DFT results

According to PBEsol on HSE06 geometries, the O-H pair ($\mathrm{O_{i}}$–$\mathrm{H_{i}}$) in alpha-alumina (charge 0, spin 1/2, about C1 symmetry, nucleus: Al with 6 O at 1.80 to 2.24 Å, 1.8 Å from the atom with the most spin) (remark: this charge is never the stable one) has a quadrupole coupling eQVzz/h of ²⁷Al of 7.79 MHz and a net spin on the atom (in its Voronoi cell) of -0.003 electrons.
At the RPBE//rev-vdW-DF2 level, the reaction CpH* → (Cp)* + H* on Si-terminated tetragonal MoSi2(112) (remark: not checked against measurements; the surface itself rearranges) shows a reaction energy (each species adsorbed separately) of 0.26 eV.
According to a collision-limit estimate on ωB97M-V//PBE0-D3(BJ), the gas-phase reaction Mo(CO)5(PMe3) → Mo(CO)4(PMe3) + CO (remark: not checked against measurements) has a log10 of an upper bound on the high-pressure rate constant in s⁻¹ (200 °C) of 0.0, a log10 of an upper bound on the high-pressure rate constant in s⁻¹ (300 °C) of 3.1 and a log10 of an upper bound on the high-pressure rate constant in s⁻¹ (400 °C) of 5.2.
At the r2SCAN + a Boltzmann size-effect model level, LuGa3 (Pm-3m) ((001) top surface, current in that plane and perpendicular to [100], single crystal with fully diffuse surfaces) (remark: not checked against measurements; its bulk resistivity comes from a calculation that missed its lab check) shows a thin-film resistivity at 295 K (5 nm thick) of 21.2 μΩ cm, a thin-film resistivity at 295 K (10 nm thick) of 17.0 μΩ cm and a thin-film resistivity at 295 K (20 nm thick) of 14.7 μΩ cm.
According to CCSD(T)//PBE0-D3(BJ), the gas-phase reaction BH2(OSiMe3) → BH2 + OSiMe3 (remark: not checked against measurements) has a bond dissociation enthalpy at 298 K of 638.2 kJ/mol.
At the DFT (PBEsol) level, random substitution of cobalt by silicon in Co (cobalt) (P6$_{3}$/mmc) (6.2 for every 100 sites of the host lattice, starting from ferromagnetic order) shows a root-mean-square displacement of the atoms from their lattice sites of 0.03 Å and a largest principal strain against the perfect crystal at equal volume (in any cell, uncertain by up to 2 points) of 0.4 %.
According to r2SCAN on HSE06 geometries, a Si interstitial in zincblende Si$_{0.5}$Ge$_{0.5}$ (F$\bar{4}$3m) (an ordered alloy, charge +1, spin 1/2, about C1 symmetry, nucleus: Si with 4 Ge at 2.38 to 2.40 Å, 3.47 Å from the atom with the most spin) (remark: this charge is never the stable one; sensitive to the k-mesh; the isotropic part lacks core polarization) has an isotropic ²⁹Si hyperfine coupling a of -20.3 MHz and an axial ²⁹Si hyperfine coupling b (A∥ = a + 2b) of -0.84 MHz.
At the PBEsol + a Boltzmann size-effect model level, D022 TaNi$_{3}$ (grain-boundary-free, perfectly rough surfaces (p = 0), orientationally averaged) (remark: not checked against measurements; its bulk resistivity comes from a calculation that missed its lab check) shows a square-wire resistivity at 295 K (5 nm wide) of 36.8 μΩ cm, a square-wire resistivity at 295 K (10 nm wide) of 23.1 μΩ cm, a square-wire resistivity at 295 K (20 nm wide) of 16.1 μΩ cm and a square-wire resistivity at 295 K (50 nm wide) of 12.0 μΩ cm.
According to HSE06 + transition-state theory with a kT/h prefactor, ordinary oxygen site in the vicinity of the interface of amorphous HfO$_{2}$ on amorphous In$_{2}$O$_{3}$ (0.3 Å into the amorphous In2O3 from interface 2, total charge +1, reaction: O-H → H on another O, sought towards the channel's middle) (remark: one path at one site in one model; not checked against measurements) has a log10 of the zero-point-corrected forward rate per second (at 125 °C) of 9.5, a log10 of the zero-point-corrected forward rate per second (at 400 °C) of 11.1, a log10 of the zero-point-corrected reverse rate per second (at 125 °C) of 7.1 and a log10 of the zero-point-corrected reverse rate per second (at 400 °C) of 9.7.
At the rev-vdW-DF2 level, the band of the twist of CH2 bonded to C and N (mixed with the rock of CH3 bonded to C; the lower in wavenumber of 2 such; one mode per cell) at the reacting site after the step O-H* + Hf(NEtMe)4 → O-Hf(NEtMe)3* + HNEtMe on (2×1)-reconstructed Si(100) surface with each dimer capped by one OH and one H and all OH on the same side of the row (cell covering 1.2 square nanometres) (remark: the product may have lower forms) shows a harmonic wavenumber of 1254 cm-1.
According to LAK on r2SCAN geometries, a Zn atom (bonded to 5 O; to 4 O without the defect; 3.02 Å from the defect) at an O vacancy (charge +2; the missing O was bonded to 1 Ga and 2 Zn; nearest metals Ga at 2.0 Å, Ga at 3.0 Å, Zn at 3.0 Å, Zn at 3.0 Å and Ga at 3.1 Å) in amorphous InGaZnO$_{4}$ cooled from the melt at 270 K/ps (remark: such values missed their lab check; a learned potential made the glass; includes a lasting rearrangement of the glass) has a quadrupole coupling C_Q of ⁶⁷Zn of 15.5 MHz.
According to ωB97M-V//ωB97X-D3(BJ), the dipolar dissociation (DD) channel e⁻ + IrI(CO) → I⁻ + [Ir(CO)]⁺ + e⁻ (gas phase) (remark: not checked against measurements; a ground state's spin is unsure) has a thermochemical threshold energy at 0 K of 7.82 eV.
According to PBEsol on r2SCAN geometries, vacancy-mediated migration of Ag in TaN (tantalum nitride) (P$\bar{6}$m2) (substitutional on the N site, paired with V_N) (remark: not checked against measurements; an upper bound; activation energies built on it missed their lab check) has a migration barrier (within the (001) plane) of 3.49 eV, a upper bound on the migration barrier (in all three dimensions) of 4.67 eV and a top of the highest hop in which the guest moves (above the lowest guest-vacancy pair) of 1.28 eV.
At the transition-state theory on r2SCAN+rVV10 level, the reaction MoO2(acac)* + H2 → MoHO(OH)(acac)* on β-Si3N4(0001) with 6.0 OH and 6.0 NH per nm², carrying the product of O-H* + MoO2(acac)2 → O-MoO2(acac)* + Hacac (1.50 nm² slab cell, gas phase at 10 Pa) (remark: not checked against measurements; the product can fall back, so it assumes a further step that takes 1 s; the slab has a lower form; with estimated vibrations) shows a log10 of the net rate per site in s⁻¹, ignoring competing reactions (150 °C) of -17.3, a log10 of the net rate per site in s⁻¹, ignoring competing reactions (250 °C) of -16.2, a log10 of the net rate per site in s⁻¹, ignoring competing reactions (350 °C) of -15.5 and a log10 of the net rate per site in s⁻¹, ignoring competing reactions (450 °C) of -14.9.
At the r2SCAN ΔSCF on r2SCAN+rVV10 geometries level, a surface Ge atom (bonded to 3 Ge, and to Mo of the adsorbate; level with the adsorbate-free surface's top heavy atom) beside the adsorbed product of the step Ge-H* + MoO2Cl2 → Ge-MoO2Cl* + HCl on H-terminated Ge(100)-(2×1) (one H per dimer atom) (areal coverage of 0.78 per square nanometer) (remark: its lab check passed, but had no case like this; a 3p hole stands in for the 3d one; the product may have lower forms) shows a core-level Ge 3d5/2 binding energy (from the vacuum level of the adsorbate-free surface, calibrated to one measured line) of 33.62 eV, a core-level Ge 3d5/2 binding-energy shift (relative to the substrate's own line) of -0.04 eV, an initial-state part of the Ge 3d5/2 shift (relative to the substrate's own line) of -0.09 eV and a final-state (screening) part of the Ge 3d5/2 shift (relative to the substrate's own line) of 0.05 eV.
At the ωB97M-V//ωB97X-D3(BJ) level, the gas-phase ligand exchange Mo(N(CH3)2)4 + BH3 → MoH(N(CH3)2)3 + BH2N(CH3)2 (remark: not checked against measurements) shows a transition-state enthalpy at 298 K (relative to the separated reactants, singlet path, step 2 of 2) of -93.4 kJ/mol.
At the r2SCAN+rVV10 level, tetragonal (P42/nmc) ZrO2 with Lu on 18.8% of the cation sites and compensating vacancies on 4.69% of the O sites (stress-free, one quasi-random Zr26Lu6O61 cell) (remark: nearer to cubic than to tetragonal) shows a mean Born effective charge of Lu of 3.92 e, a mean Born effective charge of Zr of 5.36 e and a mean Born effective charge of O of -2.67 e.
At the rev-vdW-DF2 level, Mo(CCHCHCHCH)(CO)$_{2}$(NO) (with cyclic CCHCHCHCH) adsorbed on the Mo(111) slab shows a longest C-O bond length within the adsorbate of 1.39 Å, a Mo-N bond length within the adsorbate of 2.00 Å and a N-O bond length within the adsorbate of 1.40 Å.
At the RPBE//rev-vdW-DF2 level, the reaction Ru(acac)2(CO)2* → Ru(CH3C(O)CHC(CH2)O)(acac)(CO)2* + H* on Ru(10-15) (acac: acetylacetonate) (remark: this method puts whole depositions too far uphill) shows a reaction energy (each species adsorbed separately) of -1.42 eV.
According to r2SCAN+rVV10, InCp adsorbed on hydroxylated wurtzite ZnO(10-10), with 3.0 terminal OH, 3.0 bridging OH and 3.0 H2O per nm² (undissociated, 0.75 molecules/nm²) has a deformation energy of the surface of 0.04 eV, a deformation energy of the adsorbate of 0.00 eV, an interaction energy of the deformed adsorbate and surface of -0.59 eV and a nonlocal dispersion term of the adsorption energy of -0.31 eV.
According to harmonic transition-state theory on optB88-vdW//rev-vdW-DF2, the MoO(NH$_{2}$)Cl$_{3}$(ad) → MoO(HCl)(NH)Cl$_{2}$(ad) step on the Mo/N termination of β-Mo$_{2}$N(001) (remark: the same calculation in rev-vdW-DF2 missed its lab check on barriers; only an estimate, as no saddle converged) has a log10 of the forward rate constant in s⁻¹ (200 °C) of -1.1, a log10 of the forward rate constant in s⁻¹ (300 °C) of 1.4, a log10 of the forward rate constant in s⁻¹ (400 °C) of 3.2 and a log10 of the backward rate constant in s⁻¹ (300 °C) of 11.0.
According to PBE0-D3(BJ), the gas-phase reaction SiF2(OH)2 → SiF(OH)2 + F has a Si-F distance to the leaving ligand in the reactant of 1.582 Å, a total Wiberg-Mayer bond order to the leaving ligand of 0.66, a relaxed force constant of the bond that breaks of 554 N/m, a Bader charge on the leaving ligand in the reactant of -0.86 e and an electronic dissociation energy to unrelaxed fragments of 667 kJ/mol.
At the r2SCAN+rVV10 level, the reaction O-H* + SiMe3(OMe) + H2O → O-SiMe3* + MeOH + H2O (first ligand exchange) on hydroxylated (101) surface of α-cristobalite SiO$_{2}$, 4.9 OH nm⁻², all single silanols (cell cross-section 1.63 nm² parallel to the surface) (remark: this method missed its lab check on barriers) shows an activation barrier (from the adsorbed state) of 1.45 eV, a transition-state energy (relative to the separated reactants) of -0.12 eV and a reverse barrier (from the adsorbed products) of 1.44 eV.
According to r2SCAN+rVV10, a free-standing (110) film of 8 cation layers cut from monoclinic (P21/c) ZrO2 (with 1 × (O replaced by 2 F) on each face per 39 Å² cell) (remark: not checked against measurements; the k-mesh can miss a band edge) has an ionisation energy (mean of both faces) of 8.28 eV, an electron affinity (mean of both faces) of 4.03 eV and a calculated band gap (counting any surface states) of 4.25 eV.
According to CCSD(T)//PBE0-D3(BJ), the gas-phase reaction Te(OMe)2 + H2O → Te(OH)(OMe) + MeOH (remark: not checked against measurements; the barrier from the reactants' complex may be much higher) has an activation enthalpy at 298 K (one step, from separated reactants) of 54.9 kJ/mol.
At the rev-vdW-DF2//r2SCAN+rVV10 level, the reaction MoCl5 → MoCl4* + Cl* at a full inhibitor layer of bis(dimethylamino)dimethylsilane (bound by SiMe2(NMe2)2 → SiC6H17N2* + ½ H2; 1.2 per nm²) on clean Pt(111) (cell footprint 1.67 nm²) (remark: not checked against measurements; its electronic state is in doubt) shows a transition-state energy (relative to the separated reactants) of -2.87 eV, an activation barrier (from the adsorbed state) of 0.16 eV and a shift of the transition-state energy by the inhibitor (inhibited less uninhibited surface, each at its best site) of -0.51 eV.
According to DD-RSH-CAM, Ni on Zn's site in ZnTe (F-43m) (remark: spin-orbit coupling matters here, and is left out; less sure for a partly filled d or f shell; this method missed its lab check) has a transition level above valence band (0/-1) of 2.21 eV and a transition level below conduction band (0/-1) of 0.59 eV.
At the r2SCAN meta-GGA level, a Ga atom (neighbours O at 1.80, 1.82, 1.83 and 1.88 Å; nearest metal Ga at 2.90 Å; 2.25 Å from the defect) at interstitial H (charge +1; as a hydroxyl; nearest metals Ga at 2.2 Å, Zn at 2.4 Å, Zn at 2.5 Å, Zn at 2.6 Å and Ga at 2.7 Å) in amorphous Ga-Zn oxide (Ga:Zn = 1:1) (remark: such values missed their lab check; a learned potential made the glass) shows a quadrupole coupling C_Q of ⁷¹Ga of -12.8 MHz and a field-gradient asymmetry η of 0.52.
According to ωB97M(2) with measured sublimation enthalpies, the reaction Rh(hfac)(CO)2(g) + 2 CH3OH(g) → Rh(s) + 3/2 C2H2(g) + 6 CO(g) + 6 HF(g) (hfac: hexafluoroacetylacetonate) (remark: the same calculation in ωB97M-V missed its lab check) has a reaction enthalpy at 298 K of 3.75 eV.
At the r2SCAN-D4/SMD//B3LYP-D4 level, the solution reaction HF + Ge(OH)$_{3}$(NHGe(OH)$_{3}$) → Ge(OH)$_{3}$(NH$_{2}$) + GeF(OH)$_{3}$ (solvent: water) (un-ionized molecules at 1 M in pure water, without explicit solvation) (remark: checked against only a few measurements; the continuum hydrates HF too weakly) shows a Gibbs energy of reaction at 25 °C of -48.9 kJ/mol.
According to ωB97M-V//ωB97X-D3(BJ), the reaction CoFCl(g) + e⁻ → CoF⁺(g) + Cl(g) + 2e⁻ (remark: not checked against measurements) has a thermochemical threshold energy at 0 K of 12.96 eV.
According to scalar-relativistic r2SCAN, the Na–Ag pair (neutral atoms, isolated) (lowest electronic state found, positive when Ag carries the partial positive charge) has a dipole moment (1.8 Å apart) of -3.89 D, a dipole moment (2 Å apart) of -4.23 D and a dipole moment (2.2 Å apart) of -4.59 D.